First-principles data

At the HSE06 level, As on the Ga site complexed with the H interstitial in GaAs (gallium arsenide) (charge 0, spin 1/2, about C3v symmetry, nucleus: As with 3 Ga at 2.43 Å, 4.06 Å from the atom with the most spin) (remark: this charge is never the stable one; the isotropic part lacks core polarization; in a test radical the isotropic part was over 25% off the all-electron value) shows an A_iso(⁷⁵As) of 116 MHz and a ⁷⁵As anisotropic HFCC (A∥ − A_iso)/2 of 19.4 MHz.
According to rev-vdW-DF2, a 4-layer GaSe stack with AbbA BccB AbbA BaaB stacking (sites lettered from the bottom, anions in capitals) (remark: not checked against measurements; sensitive to the choice of valence shells) has an interlayer gap d between layers 1 and 2 from the bottom, measured between facing atomic planes of 3.212 Å, an interlayer gap d between layers 2 and 3 from the bottom, measured between facing atomic planes of 3.208 Å and an interlayer gap d between layers 3 and 4 from the bottom, measured between facing atomic planes of 3.253 Å.
According to PBE0-D3(BJ) on r²SCAN+rVV10 geometries, the reaction Si-O + HBr → Si-Br + H-O of one molecule with one Si-O bond in amorphous SiO2 structure of typical density obtained via bond-switching moves (mean over 3 typical bonds) (remark: barely checked against measurements; the glass is a bond-switching model; probably about 0.2 eV too low, to judge by coupled cluster on molecules; at some sites the attacked bond doesn't fully break; at some sites a higher saddle may lie on the way) has an energy of the activated complex relative to the free gas and the bare glass of 1.97 eV and an E_act with respect to the molecule's most favorable state next to the bond of 1.46 eV.
According to DD-PBE0 on HSE06 geometries, F substituting for O complexed with Hf substituting for Zr in m-zirconia (charge 0, spin 1/2, on the O site with 3 Zr at a mean 2.09 Å, about C1 symmetry, nucleus: Zr with 7 O at 2.09 to 2.28 Å, 3.37 Å from the atom with the most spin) has a spin-up minus spin-down electron count in the atom's Voronoi cell of 0.118 electrons.
At the HSE06 level, Hf-on-In substitutional defect near the amorphous HfO2/amorphous In2O3 heterointerface (3.0 Å into the amorphous In2O3 from interface 1, at a site bonded to 6 O) (remark: one site in one model) shows a net spin magnetic moment in charge state +3 of 0.00 μ_B, a minimum bond length at the Hf atom (Hf–O bond), charge state +3 of 2.010 Å and an IAO partial charge on Hf (charge state +3) of 1.62 e.
According to DD-r²SCAN, F substituting for O complexed with a missing La atom in rhombohedral perovskite lanthanum aluminate (in its lowest form at each charge) (remark: rough, as the host's stress is far from linear; not checked against measurements) has a pressure coefficient of the (0/-1) charge transition level with respect to the valence band edge of -4 meV/GPa and a pressure coefficient of the energy separation from the (0/-1) level up to the CBM of -5 meV/GPa.
According to r²SCAN, an O atom (bonded to 3 In; 3.49 Å from the defect) at an O vacancy holding one H (charge -1; as H on metal; the missing O was bonded to 4 In; nearest metals In at 2.2 Å, In at 2.3 Å, In at 2.5 Å, In at 2.6 Å and Ga at 3.5 Å) in amorphous In-Ga-Zn-O (In:Ga:Zn = 3:1:1) (remark: not checked against measurements; a learned potential made the glass; it may ionize in a larger cell; metals trap two of the electrons, and in HSE06 such forms are almost never as stable as charge +1; without the cell's charged background, about 0.2 eV higher per unit of positive charge; with the core hole its sign may differ) has an O 1s BE shift (initial state only) vs. mean O BE of the defect-free film of -0.04 eV and an O 1s binding energy shift in the initial-state approximation, relative to the same atom without the defect of 0.02 eV.
According to LAK on r²SCAN geometries, an O atom (bonded to 3 In and 1 Ga; 2.96 Å from the defect) at interstitial H (charge -1; as a hydroxyl; nearest metals Ga at 2.5 Å, Ga at 2.5 Å, Ga at 2.5 Å, Ga at 2.6 Å and In at 2.8 Å) in amorphous ternary oxide containing indium and gallium in a mole ratio of 1 to 2 (remark: such values missed their lab check; a learned potential made the glass; metals trap two of the electrons, and in HSE06 such forms are almost never as stable as charge +1; includes a lasting rearrangement of the glass) has a C_Q(¹⁷O) of -3.92 MHz.
At the ωB97M-V/C-PCM//B3LYP-D4 level, the aqueous cleavage of the Si-O bond of SiH(GeH3)2-OH (a cluster model of SiGe) by OH⁻ (3 further explicit waters, etchant at 1 mol/L, associative path) (remark: this method missed its lab check) shows a G_rel of the reactant complex (RC) at 25 °C, with the infinitely separated reactants set to zero of -19.7 kJ/mol, a Gibbs energy of activation Δ‡G for TS1 measured from the isolated reactants (formation of the Si-O bond, 25 °C) of 29.9 kJ/mol, a free energy of the adduct intermediate relative to the isolated reactants at 25 °C of -10.9 kJ/mol, a free energy of the second transition state (Si–O bond breaking and hydrogen transfer) with respect to the isolated reactants at 25 °C of 32.1 kJ/mol and a ΔG(separated reactants → product complex) at 25 °C of -18.9 kJ/mol.
According to r²SCAN, an O atom (neighbours Ga at 1.84 Å (which has 4 O), Ga at 1.85 Å (4 O), Ga at 2.01 Å (5 O)) in amorphous Ga-Zn oxide (Ga:Zn = 1:1) (defect-free, quenched sample 4) (remark: not checked against measurements; a learned potential made the glass) has an O 1s BE shift (initial state only) vs. mean O BE of the defect-free film of 0.28 eV.
At the HSE06 level, the Bi–vacancy pair (E center) in Ge (germanium) (at the measured lattice, charge -2, spin 1/2, about Cs symmetry) (remark: probably depends on the cell's size; sensitive to the k-mesh) shows an integrated spin density summed over all Bi sites of 0.00 electrons and an integrated spin density summed over all Ge sites of 1.00 electrons.
According to PBEsol + Kubo-Greenwood, randomly placed W atoms on Ru sites in Ru (space group P63/mmc) (3.1 per 100 lattice sites, atoms at rest, averaged over directions) has a ρ_res of 4.5 μΩ cm and a ratio of residual resistivity ρ0 to defect content of 1.4 μΩ cm per % of sites.